Simulation summary

wurtzite CdS in P63mc, Ge on S's site by HSE (remark: a charge may not be stable) -> emission bandwidth at 300 K for hole capture by a center of charge 0 0.38 eV
zinc-blende GaAs, (N_As + V_As) complex, in its lowest form at each charge by HSE (remark: a charge isn't stable at this strain) -> defect level (+3/+1) above Ev with -2% biaxial strain in the (001) plane, in the energetically preferred orientation -0.179 eV, ε(+3/+1) − E_VBM for the lowest-energy orientation under [110] uniaxial stress at -1% strain -0.019 eV